First-principles data

alpha-Al2O3 (R-3c), Mg on Al's site next to Si on Al's site, charge +1, spin 1/2, about C1 symmetry, nucleus: Al with 6 O at 1.85 to 1.95 Å, 1.94 Å from the atom with the most spin
functional: DD-PBE0 on HSE06 geometries
remark: the isotropic part lacks core polarization
²⁷Al isotropic hyperfine coupling constant: -15.5 MHz
²⁷Al dipolar hyperfine coupling b (A$_∥$ = a$_{iso}$ + 2b): 1.03 MHz

AlN (aluminum nitride), complex of beryllium on the aluminum site and lithium on the aluminum site (Be$_\text{Al}$–Li$_\text{Al}$), charge -1, spin 1, about C1 symmetry, nucleus: Al with 4 N at 1.85 to 1.92 Å, 3.09 Å from the atom with the most spin
functional: HSE
remark: the isotropic part lacks core polarization
²⁷Al isotropic hyperfine coupling constant: -13.2 MHz
²⁷Al dipolar hyperfine coupling b (A$_∥$ = a$_{iso}$ + 2b): 0.51 MHz